NiSi (Pnma), randomly distributed Pt_Ni substitutional defects, 24% of Ni sites, equivalent to 12.0 per 100 total lattice sites; PBEsol; typical nearest-neighbor distance d(Pt–Pt): 2.82 angstrom; typical interatomic distance from platinum to the closest nickel atom: 2.71 angstrom; typical interatomic distance from platinum to the closest silicon atom: 2.37 angstrom; typical nearest-neighbor distance d(Ni–Ni): 2.68 angstrom; typical interatomic distance from nickel to the closest silicon atom: 2.28 angstrom; typical nearest-neighbor distance d(Si–Si): 2.62 angstrom